Calculated properties

Compound & Case & Theory & Remark & Result \\
\hline
Al2O3-covered Si(001) & O atom (bonded to 3 Al at 1.80 to 1.90 Å; 1.4 Å from the defect's centre; 4.7 Å into the amorphous Al2O3 from the interface) at an O vacancy (charge +2; 4.3 Å into the amorphous Al2O3 from the interface) in a stack & PBEsol ΔSCF on HSE06 geometries & atoms' shifts narrowly missed their lab check; one small model of the interface; includes a wider rearrangement of the stack; an unsure alignment & core-level O 1s binding-energy shift (relative to the same atom without the defect) 0.86 eV; initial-state part of the O 1s shift (relative to the same atom without the defect) 0.85 eV; final-state (screening) part of the O 1s shift (relative to the same atom without the defect) 0.01 eV \\
underdense amorphous InGaZnO4 of density 5.24 g/cm³ & O atom (neighbours Ga at 1.80 Å (which has 4 O), Zn at 1.96 Å (2 O), In at 2.07 Å (6 O); 2.76 Å from the defect) at an O vacancy with one H 2.4 Å away (charge -1; as H on metal; the missing O was bonded to 1 Ga and 2 Zn; the metals nearest to the vacant site are Zn at 1.5 Å, Ga at 1.6 Å, Zn at 1.6 Å, Zn at 3.5 Å and Ga at 3.6 Å) & HSE06 ΔSCF on r²SCAN geometries & not checked against measurements; a learned potential made the glass; metals trap two of the electrons, and in HSE06 such forms are almost never as stable as charge +1; without the cell's charged background, about 0.2 eV higher per unit of positive charge & core-level O 1s binding-energy shift (relative to its element's mean in the defect-free film) -0.49 eV \\
low quartz (SiO2) & Zr_Si–N_O pair, charge +1, atom: O with 1 N at 1.47 Å, 1 Si at 1.67 Å and 1 Zr at 2.66 Å, 1.4 Å from the defect & r²SCAN ΔSCF & such values missed their lab check & core-level O 1s binding-energy shift (relative to the perfect crystal) 1.12 eV; initial-state part of the O 1s shift (relative to the perfect crystal) 1.84 eV; final-state (screening) part of the O 1s shift (relative to the perfect crystal) -0.72 eV \\
amorphous In-Ga-Zn oxide (In:Ga:Zn = 2:1:3) & O atom (neighbours Ga at 1.87 Å (which has 4 O), Zn at 1.96 Å (4 O), In at 2.12 Å (5 O), Zn at 2.20 Å (5 O); 2.83 Å from the defect) at an O vacancy holding one H (charge +1; as H on metal; the missing O was bonded to 2 In and 1 Ga; nearest metals In at 2.1 Å, In at 2.3 Å, Ga at 2.7 Å, Zn at 3.0 Å and Ga at 3.2 Å) & HSE06 ΔSCF on r²SCAN geometries & not checked against measurements; a learned potential made the glass; includes a lasting rearrangement of the glass; without the cell's charged background, about 0.2 eV higher per unit of positive charge & core-level O 1s binding-energy shift (relative to its element's mean in the defect-free film) 0.15 eV \\